| Compound | Space group | System | Theory | Remark | Result |
|---|---|---|---|---|---|
| TiRuIr$_{6}$ | P4/mmm | - | r2SCAN | - | colour CIELAB (L*) 85; colour CIELAB (a*) -1; colour CIELAB (b*) -2; colour CIELAB (C*) 3 |
| Cu$_{3}$Au$_{2}$Zn$_{4}$ | C2/m | - | r2SCAN | - | unscreened plasma energy of free electrons 8.54 eV; least unscreened plasma energy over polarisations 8.02 eV; plasmonic quality −ε1/ε2 at 633 nm 1.8; sunlight absorbed by an opaque piece 19 %; daylight through a 10 nm film 36 %; width of hyperbolic range 0.00 eV |
| C20H11NO2 | C2/c | - | r2SCAN+rVV10 | - | field gradient Vzz (O) -16.6 ×10²¹ V/m²; field gradient's asymmetry (O) 0.04; quadrupole coupling size (O) 10.3 MHz; highest NQR line (O) 3.07 MHz; field gradient Vzz (N) -7.92 ×10²¹ V/m²; field gradient's asymmetry (N) 0.06 |
| C$_{4}$H$_{14}$Br$_{2}$N$_{2}$NiO$_{6}$ | P2$_{1}$/c | - | r2SCAN+U+rVV10 | - | electrons per atom (filled shells, N 2p) 3.8; band centre from the valence band top (filled shells, N 2p) -7.81 eV; electrons per atom (filled shells, H 1s) 0.5; band centre from the valence band top (filled shells, H 1s) -6.63 eV; electrons per atom (filled shells, Ni 3d) 8.2; band centre from the valence band top (filled shells, Ni 3d) -2.09 eV |
| Rh3InPbS2 | R-3m | - | r2SCAN | - | states at the Fermi level per eV per atom of its element (Rh 4d) 0.30; states at the Fermi level per eV per atom of its element (In 5s) 0.048; states at the Fermi level per eV per atom of its element (In 5p) 0.14; states at the Fermi level per eV per atom of its element (Pb 6s) 0.15; states at the Fermi level per eV per atom of its element (Pb 6p) 0.056; states at the Fermi level per eV per atom of its element (S 3p) 0.12 |
| KFePuS$_{3}$ | P2$_{1}$/m | - | HSE06 | - | computed band gap 1.40 eV |
| C$_{36}$H$_{28}$CuN$_{2}$O$_{2}$ | P-1 | - | HSE06 | - | computed least direct gap 2.84 eV |
| Mn$_{2}$Ti$_{3}$V(PO$_{4}$)$_{6}$ | P1 | - | HSE06 | - | sizes of the largest moments within atomic spheres (Mn) 4.37 μB; sizes of the largest moments within atomic spheres (V) 1.53 μB; sizes of the largest moments within atomic spheres (Ti) 0.69 μB |
| RbNp(PO$_{4}$)$_{2}$ | C2/m | - | r2SCAN+U | - | energy above hull 33 meV/atom; density 4.16 g/cm³ |
| Nb$_{3}$AlB$_{4}$ | Pmmm | - | r2SCAN | - | mean Bader charge (Nb) 1.04 e; mean Bader charge (Al) 0.83 e; mean Bader charge (B) -0.98 e |
| Tl$_{2}$DyHoSe$_{4}$ | P2/m | - | r2SCAN+rVV10 shifted to the HSE06 gap | 4f levels left out | computed onset above band gap 1.24 eV; onset of direct absorption at 10 per μm 3.45 eV; direct absorption at 589 nm 0.00 per μm; efficiency of an ideal solar cell 0.5 μm thick by direct absorption 3.2 % |
| KNp4O12 | C2/m | 237Np Mössbauer spectrum | r2SCAN | - | mean isomer shift against NpAl2 -49 mm/s |
| Sr2Rh3As4 | P4mm | - | r2SCAN | - | reflectance (450 nm) 43 %; reflectance (550 nm) 48 %; reflectance (633 nm) 52 %; reflectance (650 nm) 53 % |
| ZnTe | F-43m | - | r2SCAN with spin–orbit coupling | - | valence split off energy 0.87 eV; valence spin splitting 0.00 meV; conduction spin splitting 0.00 meV |
| Mn$_{3}$Cr$_{3}$Te$_{2}$O$_{16}$ | P1 | - | r2SCAN+U | - | mean Bader charge (Mn) 1.95 e; mean Bader charge (Cr) 1.89 e; mean Bader charge (Te) 3.39 e; mean Bader charge (O) -1.14 e |
| GdIr2 | Fd-3m | - | r2SCAN | - | site moments (Gd) 7.11 μB; site moments (Ir) -0.11 μB |
| Ti$_{2}$FeRu | Fm-3m | - | r2SCAN | metallic, and in good metals electrons carry most of the heat | bulk over shear modulus 1.91; longitudinal sound speed 6.91 km/s; transverse sound speed 3.84 km/s; mean sound speed 4.28 km/s; Debye temperature 533 K; minimum lattice thermal conductivity 1.4 W/(m K) |
| Cs4PbGe3Br12 | Im-3m | - | r2SCAN+rVV10 | - | field gradient's asymmetry (Ge) 0.00; quadrupole coupling size (Ge) 9.24 MHz; highest NQR line (Ge) 1.54 MHz |
| ZnFeO3 | P-1 | - | r2SCAN+U | - | distance to the next valence band of its spin 0.35 eV |
| RbLi3Pa4O12 | Im-3 | - | r2SCAN | - | electron density of states mass 4.5 m_e; effective density of conduction states at 300 K 2.4e+20 per cm³; distance to the next conduction band 0.14 eV; hole mass 3.5 m_e; hole density of states mass 10 m_e; effective density of valence states at 300 K 8.3e+20 per cm³ |
| GaMoO$_{3}$ | C2/c | - | HSE06 | - | sizes of the largest moments within atomic spheres (Mo) 1.73 μB |
| HfMoSn$_{4}$ | I4/mcm | - | r2SCAN | - | shear modulus 64.6 GPa; Young's modulus 161 GPa; Poisson ratio 0.25; density 9.15 g/cm³; hydrostatic bulk modulus 105 GPa; universal anisotropy index 0.04 |
| CsTlCeCl6 | P-31c | - | r2SCAN+rVV10 shifted to the HSE06 gap | - | refractive index at 589 nm (across c) 1.91; refractive index at 589 nm (along c) 1.78 |
| Ta5Cr4Al | P4/mmm | - | r2SCAN | - | electrons per atom (filled shells, Ta 5d) 4.0; band centre from the Fermi level (filled shells, Ta 5d) -2.32 eV; electrons per atom (filled shells, Cr 3d) 5.2; band centre from the Fermi level (filled shells, Cr 3d) -1.58 eV; electrons per atom (filled shells, Al 3p) 2.4; band centre from the Fermi level (filled shells, Al 3p) -3.50 eV |